Simulation summary

formula, case, method, remark, result
Rh(Me-amd)(CO)2 adsorbed on Al/Rh-terminated RhAl(110), "Me-amd: N,N'-dimethylacetamidinate", RPBE//rev-vdW-DF2, the same calculation in rev-vdW-DF2 missed its lab check on binding energies, harmonic free energy of adsorption at 10 Pa (200 °C) 0.59 eV; harmonic free energy of adsorption at 10 Pa (300 °C) 0.92 eV; harmonic free energy of adsorption at 10 Pa (400 °C) 1.24 eV
uncovered W(110) vs. NH2/NH-terminated amorphous Si3N4 (4.3 and 4.3 per nm² respectively), "initial uptake of Mo(CO)6 after the inhibitor butyltrihydroxysilane (100 Pa; a full layer wherever it stays), precursor pressure at the surface 10 Pa", transition-state theory on optB88-vdW//r2SCAN+rVV10 (no better than guessing on published processes), "r2SCAN+rVV10 missed its lab check on sticking probabilities; first steps on ideal surfaces, not a film's selectivity; one patch of a glass that a learned potential made; the slab has a lower form; this approach missed its lab check on selectivity; uptake on Si3N4 is rough; uptake on W(110) may be too low", log10 of the uptake rate on W(110) over that on Si3N4 (150 °C) -36.1; log10 of the uptake rate on W(110) over that on Si3N4 (250 °C) -29.6; log10 of the uptake rate on W(110) over that on Si3N4 (350 °C) -25.2
coherently strained Rh film on bare TaC(100), 2 atomic layers, r2SCAN+rVV10, -, work function 4.43 eV; shortest distance from the first layer to substrate C 1.99 Å; Bader charge per atom of the first layer -0.14 e; magnitude of the top layer's Hirshfeld spin moment per atom 1.57 μB; top layer's d-band centre relative to the Fermi level -1.77 eV
"the aqueous oxidation of the Si-H bond of SiH-H on an edge of a ten-atom cage cut from silicon and capped with H, as on a (100) face (a cluster model of silicon) by HO2⁻", "3 further explicit waters, etchant at 1 mol/L, multistep oxidation", ωB97M-V/SMD//B3LYP-D4, "this method missed its lab check; probably too high, as this functional overestimates saddles with a long O-O bond", "Gibbs energy barrier at 25 °C (largest rise from the reactants or any minimum reached first) 77.1 kJ/mol; log10 of the Eyring rate per bond in s⁻¹ (25 °C, 1 mol/L of etchant) -0.7; log10 of the second-order Eyring rate constant per bond in L mol⁻¹ s⁻¹ (25 °C, dilute limit) -0.7"
the reaction Rh(acac)(cod)(g) + 11 HCOOH(g) → Rh(s) + 24 CO(g) + 41/2 H2(g), "acac: acetylacetonate, cod: 1,5-cyclooctadiene", optB88-vdW//rev-vdW-DF2, "this method missed its lab check, putting depositions too far uphill", electronic reaction energy 28.86 eV; reaction free energy with each gas at 1 bar (200 °C) 1.72 eV; reaction free energy with each gas at 1 bar (300 °C) -2.82 eV; reaction free energy with each gas at 1 bar (400 °C) -7.38 eV
"SiO* + * → O* + Si* on Al/Sc-terminated Al3Sc(111), with * a surface site", -, rev-vdW-DF2, not checked against measurements, reaction energy (each species adsorbed separately) -1.28 eV
clean molybdenum (110) surface, "reaction Mo(CO)6 → Mo(CO)5* + CO* at a full inhibitor layer of 2,2,6,6-tetramethyl-3,5-heptanedione (enol) (bound by Hthd → C11H19O2* + ½ H2; 1.3 per nm²), surface cell area 1.54 nm², p = 10 Pa", transition-state theory on rev-vdW-DF2//r2SCAN+rVV10, "not checked against measurements; from a constrained structure, not a true saddle; the rate leaves out the wait in a deeper state, so may be far too fast; the top may be a constrained point on the way into the layer; with estimated vibrations", "log10 of the net rate per site in s⁻¹, ignoring competing reactions (150 °C) 0.5; log10 of the net rate per site in s⁻¹, ignoring competing reactions (250 °C) 0.0; log10 of the net rate per site in s⁻¹, ignoring competing reactions (350 °C) -0.2"
aqueous SiCl(OH)2-Cl + HF reaction (Si-Cl cleavage), "associative attack at 1 molar etchant, with 3 more water molecules included explicitly", ωB97M-V/C-PCM//B3LYP-D4, this method missed its lab check, "Gibbs energy of the reactant complex relative to the separated reactants (25 °C) 20.4 kJ/mol; Gibbs energy of the first transition state relative to the separated reactants (Si-F forms and 2 H transfers, 25 °C) 48.9 kJ/mol; Gibbs energy of the intermediate relative to the separated reactants (adduct, 25 °C) -0.1 kJ/mol; Gibbs energy of the second transition state relative to the separated reactants (Si-Cl breaks, 25 °C) -0.5 kJ/mol; Gibbs energy of the product complex relative to the separated reactants (25 °C) -27.5 kJ/mol"